First-principles data

LiLaPbP2 (lithium lanthanum lead phosphide) (Pmmm), under biaxial strain of -0.75% in the (001) plane by vdW-DF-cx (remark: doubtful) -> energy relative to the unstrained cell 1.155 meV/atom
TiPdSi2 (titanium palladium silicide) (Pmc2_1), under biaxial strain of +3% in the (001) plane by GGA-PBEsol -> energy relative to the unstrained cell 15.79 meV/atom, mean in-plane stress, positive in tension 5.762 GPa
intermetallic PdCo (P-3m1), under biaxial strain of -3% in the (0001) plane by SevenNet-0 (machine-learned potential) (remark: not the ground state) -> energy relative to the unstrained cell 29.13 meV/atom, mean in-plane stress, positive in tension -12.38 GPa
TiTaC2 (P4/mmm), +2% uniaxial strain along [100], other dimensions held by MACE-MPA-0 (machine-learned potential) -> energy relative to the unstrained cell 7.685 meV/atom, uniaxial stress, positive in tension 11.27 GPa